Calculated properties

amorphous In-Ga-Zn oxide (In:Ga:Zn = 3:1:2), metal with a share of the trapped electrons at an O vacancy (charge 0) | r2SCAN (remark: such values missed their lab check; a learned potential made the glass; some sites include a lasting rearrangement of the glass) | absolute ⁷¹Ga C_Q (mean of 6 sites where that metal is Ga) 14.5 MHz | minimum magnitude of C_Q(⁷¹Ga) over 6 such Ga sites 9.8 MHz | maximum absolute ⁷¹Ga quadrupolar coupling constant C_Q among 6 sites where that atom is Ga 20.3 MHz | site-to-site variation (1σ) in the magnitude of the ⁷¹Ga nuclear quadrupole coupling constant C_Q among 6 gallium sites 4.7 MHz
amorphous indium gallium zinc oxide with an atomic ratio of In:Ga:Zn = 1:4:1, metal with a share of the trapped electrons at an O vacancy (charge 0) | HSE06 on r2SCAN geometries (remark: such values missed their lab check; a learned potential made the glass; some sites include a lasting rearrangement of the glass) | maximum absolute ⁷¹Ga quadrupolar coupling constant C_Q among 44 sites where that atom is Ga 36.1 MHz | site-to-site variation (1σ) in the magnitude of the ⁷¹Ga nuclear quadrupole coupling constant C_Q among 44 gallium sites 6.7 MHz | mean magnitude of the ⁷¹Ga quadrupole coupling constant C_Q over the 34 sites bonded to 3 O 23.7 MHz | mean magnitude of the ⁷¹Ga quadrupole coupling constant C_Q over the 10 sites bonded to 4 O 15.1 MHz
Ga2O3 with an amorphous structure, metal atom (of those within 4 Å) whose 1s level changes most at interstitial H (charge +1) | HSE06 on r2SCAN geometries (remark: such values missed their lab check; a learned potential made the glass; some sites include a lasting rearrangement of the glass) | mean magnitude of the ⁷¹Ga quadrupole coupling constant C_Q over the 3 sites bonded to 6 O 10.9 MHz
gallium zinc oxide (amorphous, 1 Ga per 2 Zn), nearest metal to an H on metal at an O vacancy holding two H (charge 0) | LAK on r2SCAN geometries (remark: such values missed their lab check; a learned potential made the glass; some sites include a lasting rearrangement of the glass) | maximum absolute ⁷¹Ga quadrupolar coupling constant C_Q among 7 sites where that atom is Ga 20.6 MHz | site-to-site variation (1σ) in the magnitude of the ⁷¹Ga nuclear quadrupole coupling constant C_Q among 7 gallium sites 3.8 MHz
amorphous InGaZnO4 of low density (5.24 g/cm³), metal atom (of those within 4 Å) whose 1s level changes most at an O vacancy (charge +2) | LAK on r2SCAN geometries (remark: such values missed their lab check; a learned potential made the glass; some sites include a lasting rearrangement of the glass) | absolute ⁷¹Ga C_Q (mean of 8 sites where that metal is Ga) 32.2 MHz | minimum magnitude of C_Q(⁷¹Ga) over 8 such Ga sites 6.6 MHz | maximum absolute ⁷¹Ga quadrupolar coupling constant C_Q among 8 sites where that atom is Ga 61.9 MHz | site-to-site variation (1σ) in the magnitude of the ⁷¹Ga nuclear quadrupole coupling constant C_Q among 8 gallium sites 19.7 MHz
amorphous In-Ga oxide (In:Ga = 3:1), nearest metal to an H on metal at an O vacancy holding one H (charge -1; with two electrons trapped on metals) | r2SCAN (remark: such values missed their lab check; a learned potential made the glass; most sites may ionize in a larger cell; some sites aren't minima in HSE06; some sites include a lasting rearrangement of the glass; most sites are probably less stable than at charge +1) | absolute ⁷¹Ga C_Q (mean of 7 sites where that metal is Ga) 16.4 MHz | minimum magnitude of C_Q(⁷¹Ga) over 7 such Ga sites 10.7 MHz | maximum absolute ⁷¹Ga quadrupolar coupling constant C_Q among 7 sites where that atom is Ga 22.8 MHz | site-to-site variation (1σ) in the magnitude of the ⁷¹Ga nuclear quadrupole coupling constant C_Q among 7 gallium sites 4.1 MHz
amorphous indium gallium zinc oxide with an atomic ratio of In:Ga:Zn = 2:1:3, nearest metal to an H on metal at an O vacancy holding one H (charge -1; with two electrons trapped on metals) | LAK on r2SCAN geometries (remark: such values missed their lab check; a learned potential made the glass; most sites may ionize in a larger cell; some sites aren't minima in HSE06; some sites include a lasting rearrangement of the glass; most sites are probably less stable than at charge +1) | absolute ⁷¹Ga C_Q (mean of 4 sites where that metal is Ga) 18.0 MHz | minimum magnitude of C_Q(⁷¹Ga) over 4 such Ga sites 13.6 MHz | maximum absolute ⁷¹Ga quadrupolar coupling constant C_Q among 4 sites where that atom is Ga 25.9 MHz | site-to-site variation (1σ) in the magnitude of the ⁷¹Ga nuclear quadrupole coupling constant C_Q among 4 gallium sites 5.5 MHz